{"compound": "Sr2SbBr", "space_group": "#166", "method": "r2SCAN+rVV10", "lowest optical phonon frequency at Γ [cm⁻¹]": 63, "frequency of the highest optical mode at the Γ point (LO–TO splitting included) [cm⁻¹]": 175}
{"compound": "Cs2HfF6", "space_group": "#164", "method": "r2SCAN+rVV10", "lowest optical phonon frequency at Γ [cm⁻¹]": 64, "frequency of the highest optical mode at the Γ point (LO–TO splitting included) [cm⁻¹]": 586}